When WO3 (monoclinic, P21/c) is measured, the formation enthalpy is -842.7 kJ/mol (298 K).
Q: What does r2SCAN give for tungsten trioxide in P6₃, #173?
A: The heat of formation is -2.25 eV per atom.

Q: What does r²SCAN+rVV10 give for LaAsSe in Pnma, #62?
A: The net magnetization is 0.00 μB/atom.

Experiment gives ZnGeP2 (I-42d) a formation enthalpy of -96.7 kJ/mol, or -0.251 eV/atom.
Q: What does r2SCAN give for zinc germanium phosphide in Pmc2₁, #26?
A: The heat of formation is -0.27 eV per atom.

Task: estimate the HSE06 result for In₂PO₂N in Cmc2₁, #36.
Answer: computed bandgap 1.26 eV

Q: What does anisotropic Eliashberg theory in PBEsol give for AgRaO₂ in P4/mmm, #123?
A: The Tc (aniso. Eliashberg) is 0.0 K.

Q: What does r²SCAN, harmonic give for yttrium hexaboride in Pm3̄m, #221?
A: The min ω_opt(Γ) (r2SCAN, < 0 if imaginary) is 117 1/cm, the frequency of the top phonon branch at Γ at the r2SCAN level, ignoring LO-TO splitting is 1346 1/cm, the lowest phonon frequency at cell-doubling wave vectors from r2SCAN (negative values denote imaginary modes) is 10 1/cm, the most negative vibrational frequency with the r2SCAN meta-GGA (0 if all frequencies are real) is 0 1/cm, the phonon cutoff frequency from r2SCAN is 1346 1/cm and the phonon DOS centroid (r2SCAN) is 607 1/cm.

Q: What does r2SCAN give for Ta4CoGe in I422?
A: The heat of formation is -0.30 eV per atom.

Task: estimate the r2SCAN result for La2Ge2Br in I41/amd.
Answer: heat of formation -1.29 eV per atom